We ran HSE12s on BaCa2NP (space group P4/mmm, no. 123) (at a pressure of 3 GPa) and found that its calculated band gap is 0.5 eV.